compound	system	functional	remark	segregation energy from its most stable site in bulk Cu (negative if bound) [eV]
migration of S atoms along the symmetric Σ7 [1̄11] tilt grain boundary on the (321) plane in fcc Cu	-	GGA-PBEsol	the same calculation in r2SCAN missed its lab check	-1.02
diffusion of C along the Cu(111)–Ru(0001) coincidence boundary	matched at 13:12 surface cells, rotated by 16.1°, Ru strained by -2.7% and -2.7%	RPBE	the same calculation in r2SCAN missed its lab check; an idealized interface; metastable, as the host can rebuild around the defect	-2.03